A nearest-neighbor V_O–N_O pair in cubic indium oxide (μ_tot(q = +3) = 0 μB, μ_tot(q = +2) = 1 μB, q = +2 in a metastable atomic configuration) was studied in HISS (remark: one charge is never the lowest (negative U); the pair isn't bound at some charges; the host also self-traps holes; such values missed their lab check), where its vertical emission energy if radiative (hole capture at charge +2) equals 2.34 eV.

Within r²SCAN, a nearest-neighbor Oᵢ–Hᵢ pair in monoclinic hafnium oxide (space group P2₁/c) (μ_tot(q = -2) = 1 μB, μ_tot(q = -3) = 0 μB, q = -3 in a metastable atomic configuration) (remark: one charge is never the lowest (negative U); the pair isn't bound at some charges; the host also self-traps holes; such energies were too low in their lab check) is found to have a vertical emission energy if radiative (hole capture at charge -3) of 0.51 eV.

The point defect Rh_C in cubic diamond (carbon) (total magnetization (μB): 0 for q = +1, 1 for q = 0) was studied in HSE06 (remark: such energies were too low in their lab check), where its vertical emission energy if radiative (electron capture at charge +1) equals 2.12 eV, its vertical photoionization energy (electron release from charge 0) equals 2.74 eV, its vertical emission energy if radiative (hole capture at charge 0) equals 2.55 eV and its vertical photoionization energy (hole release from charge +1) equals 3.18 eV.

Within HISS, the point defect Hᵢ in zinc-blende boron arsenide (μ_tot(q = 0) = 1 μB, μ_tot(q = -1) = 0 μB, q = -1 in a metastable atomic configuration) (remark: such values missed their lab check) is found to have a vertical emission energy if radiative (electron capture at charge 0) of 0.19 eV, a vertical photoionization energy (electron release from charge -1) of 0.58 eV, a vertical emission energy if radiative (hole capture at charge -1) of 1.57 eV and a vertical photoionization energy (hole release from charge 0) of 1.96 eV.

Within DD-r2SCAN, Mg on Al's site next to a vacancy of Al in wurtzite AlN (space group P63mc) (net spin 3 μB at charge -1 and 2 μB at charge -2) (remark: the spin is unsure; the pair isn't bound at some charges; such values missed their lab check) is found to have a vertical emission energy if radiative (electron capture at charge -1) of 3.09 eV, a vertical photoionization energy (electron release from charge -2) of 4.53 eV, a vertical emission energy if radiative (hole capture at charge -2) of 2.12 eV and a vertical photoionization energy (hole release from charge -1) of 3.56 eV.

The point defect N_O in theta-alumina (3-fold Al-coordinated O site, mean distance 1.79 Å, total magnetic moment 0 μB for q = +1 and 1 μB for q = 0) was studied in r²SCAN (remark: such energies were too low in their lab check), where its vertical emission energy if radiative (electron capture at charge +1) equals 1.16 eV and its vertical photoionization energy (hole release from charge +1) equals 4.41 eV.

A nearest-neighbor V_Ga–Ca_Ga pair in beta-gallium oxide (space group C2/m) (4-fold O-coordinated Ga site (mean distance 1.84 Å) and 6-fold O-coordinated Ga site (mean distance 2.00 Å), total magnetic moment 1 μB for q = +1 and 2 μB for q = 0) was studied in HSE06 (remark: the same atoms are lower as another defect; the spin is unsure; may be a broken-symmetry spin state; such energies were too low in their lab check), where its vertical emission energy if radiative (electron capture at charge +1) equals 1.83 eV.

Within HISS, the point defect Al_Ti in anatase (titanium dioxide) (total magnetization (μB): 1 for q = 0, 0 for q = -1) (remark: the same atoms are lower as another defect; such values missed their lab check) is found to have a vertical emission energy if radiative (electron capture at charge 0) of 1.34 eV.